First-principles data

Formula & Space group & System & Method & Remark & Result \\
\hline
BaRh3Ga2 & P6/mmm & - & SevenNet-0 (machine-learned potential) & - & arithmetic mean of the Voigt and Reuss shear moduli 39.06 GPa; E_VRH 104.1 GPa; c11 138.6 GPa; c12 65.61 GPa; c13 95.43 GPa; c33 166.6 GPa \\
B₃P₂N & P3m1, no. 156 & - & r²SCAN & - & directional harmonic mean hole mass ⟨1/mh*⟩⁻¹ 0.371 m_0 \\
Sr₂CdBi₂ & Cmc2₁, no. 36 & - & LDA & doubtful: the gap is so narrow that the bands may be crossed or inverted & calculated band gap Eg 0.02 eV \\
AlGaN₂ & R3m, no. 160 & +1.6% isotropic strain within the (0001) plane & r²SCAN & without LO-TO splitting & highest-frequency Γ mode without LO–TO splitting 788 cm-1 \\
Na₂Mg₂Si₂O₇ & P-31m, no. 162 & - & GGA-PBEsol & - & formation energy per atom -2.66 eV per atom \\
MgCdZnO₃ & P-3m1, no. 164 & - & r²SCAN & without LO-TO splitting & highest-frequency Γ mode without LO–TO splitting 614 cm-1 \\
Zr₃B₄ & Immm, no. 71 & - & r²SCAN+rVV10 & - & formation energy per atom -0.90 eV per atom \\
MgZrIrIn & F-43m & +3% biaxial strain in the (001) plane & GGA-PBEsol & without LO-TO splitting & highest-frequency Γ mode without LO–TO splitting 290 cm-1 \\
NaLiPbGeS₄ & I-4, no. 82 & - & r²SCAN+rVV10+SOC & - & effective mass of electrons 0.58 m_0 \\
PbYAgS₂Se & Cmcm, no. 63 & using the BaYAgS₂Se cell parameters & r²SCAN & without LO-TO splitting & highest-frequency Γ mode without LO–TO splitting 262 cm-1 \\
Sr₂BiSb₂ & Immm, no. 71 & - & TM & - & density of states within about 0.2 eV of the Fermi energy 0.404 states/eV per atom \\
GaAlNAs & Cc & on the lattice of GaAlNP & TM & - & calculated band gap Eg 1.35 eV \\